Hf3GeO8 (I-42m); r²SCAN+rVV10; relative area of the {001} form in the equilibrium morphology: 12 %
K4HfTe4 (P42/nmc), face: (0 0 1); r²SCAN+rVV10; relative area of the {001} form in the equilibrium morphology: 2.4 %
ordered Hg0.25Cd0.75Te (P-4m2); r²SCAN+rVV10; relative area of the {001} form in the equilibrium morphology: 29.7 %
CuHg2BSe4 (I-42m); r²SCAN+rVV10; relative area of the {001} form in the equilibrium morphology: 0.0 %
Zr3Se (P42/n); r²SCAN; relative area of the {001} form in the equilibrium morphology: 4.1 %
NdPtGa3 (I-4m2); r²SCAN+rVV10; relative area of the {001} form in the equilibrium morphology: 0.4 %
BaGa3Sn (I4mm); r²SCAN+rVV10; relative area of the {001} form in the equilibrium morphology: 0.8 %
Ca2Cd3Se5 (I-4m2); r²SCAN+rVV10; relative area of the {001} form in the equilibrium morphology: 4.2 %
chalcopyrite LiInTe2 (I-42d); r²SCAN+rVV10; relative area of the {001} form in the equilibrium morphology: 0.0 %
Nb3As (P42/n); r²SCAN; relative area of the {001} form in the equilibrium morphology: 3.1 %
La4Bi2O (P4/nmm); r²SCAN+rVV10; relative area of the {001} form in the equilibrium morphology: 29.8 %
FeCo8 (I4/mmm), face: (0 0 1); r²SCAN; relative area of the {001} form in the equilibrium morphology: 9 %
PbSi3 (P-4m2); r²SCAN+rVV10 (remark: with most of the surface rearranged); relative area of the {001} form in the equilibrium morphology: 3.6 %
BaAg2O4 (I4_1/a); r²SCAN+U; relative area of the {001} form in the equilibrium morphology: 5.9 %
SmCu2Ga2 (P4/nmm); r²SCAN; relative area of the {001} form in the equilibrium morphology: 1.2 %
Li2CdSiTe4 (I-42m); r²SCAN+rVV10 (remark: with most of the surface rearranged); relative area of the {001} form in the equilibrium morphology: 15.5 %
Hg4Te2SeS (I-42m); r²SCAN+rVV10; relative area of the {001} form in the equilibrium morphology: 11.3 %
stannite Cu2BeSnSe4; r²SCAN+rVV10; relative area of the {001} form in the equilibrium morphology: 14 %
Cs2CaCl4 (I4/mmm); r²SCAN; relative area of the {001} form in the equilibrium morphology: 50 %
Ag2CdSnS4 (I-42m), face: (0 0 1); r²SCAN+rVV10; relative area of the {001} form in the equilibrium morphology: 29 %
HgZnPb2Sb4 (I-4); r²SCAN+rVV10 (remark: with most of the surface rearranged); relative area of the {001} form in the equilibrium morphology: 0.0 %
Al8Sn (I4/mmm); r²SCAN; relative area of the {001} form in the equilibrium morphology: 2.2 %
SrPd4Al8 (I4/mmm); r²SCAN+rVV10; relative area of the {001} form in the equilibrium morphology: 0.0 %
chalcopyrite CuAlS2; r²SCAN; relative area of the {001} form in the equilibrium morphology: 0.0 %